Simulation summary

compound, space group, functional, result
Nd4GaTe3, P2/c, r²SCAN+rVV10, bulk modulus 59 GPa
antiperovskite La3AlN, Pm-3m, "phonons alone in r²SCAN, at 300 K", "mean free path of electrons at 300 K in r2SCAN, with any correction for spin-orbit coupling 6.0 nm; phonon-limited resistivity at 300 K in r2SCAN, with any correction for spin-orbit coupling 39.58 μΩ cm"
Y3InO6, R-3, DFT (r2SCAN), lattice thermal conductivity in its best direction at 300 K by the Boltzmann equation in r2SCAN 12.56 W/(m K)
YAl2Si2, P-3m1, DFT (r2SCAN), phonon-limited resistivity at 300 K along the best direction in r2SCAN 10.46 μΩ cm; ratio of the highest to the lowest resistivity by direction in r2SCAN 10.92; phonon-limited resistivity at 77 K by Ziman's formula in r2SCAN 1.89 μΩ cm; rise of the phonon-limited resistivity with temperature at 300 K in r2SCAN 0.390 % per K; Drude lifetime of the electrons at 300 K in r2SCAN 14.6 fs; plasma energy in r2SCAN 4.73 eV
Pd3Al2, I4/mmm, linear response in r²SCAN, electron-phonon coupling λ 0.29
SrZnO2, Pnma, DFT (r2SCAN), net magnetic moment 0.00 μB/atom
SrCaSn, Pnma, "r²SCAN with the gap of HSE06, with independent particles", highest principal long-wave refractive index 3.67; energy of the single oscillator that stands for its dispersion 2.3 eV
BaSnSb2, P2_1/m, r²SCAN+rVV10, formation energy -0.67 eV/atom
MgZn4Te5, P3m1, "derived from AMSET without the carriers' screening of phonons (r²SCAN's bands fitted to HSE06's, with spin-orbit coupling), and from the phonons' Boltzmann equation (r²SCAN+rVV10)", peak figure of merit with electrons at 600 K for the lattice scaled from 300 K 0.070
Cd5TeS4 (120) surface, I-4, r²SCAN+rVV10, surface energy 0.52 J/m2
Nb2CoGa3, P63/mmc, DFT (r2SCAN), root-mean-square Fermi velocity 2.29 10⁵ m/s; plasma frequency along a 2.31 eV; plasma frequency along b 2.31 eV; plasma frequency along c 1.45 eV
K3AuSn4, Pmmn, r²SCAN+rVV10, formation energy -0.38 eV/atom
SrO, P6_3/mmc, r²SCANh, net magnetic moment 0.00 μB/atom
AgInSnSe4, I-4, r²SCAN+rVV10, shear modulus 13 GPa; Young's modulus 34 GPa
Ca4ZrN4, P-1, DFT (r2SCAN), formation energy -1.32 eV/atom
NiTeO4, P2_1/c, hybrid DFT (HSE06), free path beyond which half of the heat is carried at 300 K by the Boltzmann equation in HSE06 58.7 nm; share of the heat-carrying phonons' scattering that is by four-phonon collisions at 300 K by the Boltzmann equation in HSE06 4.2 %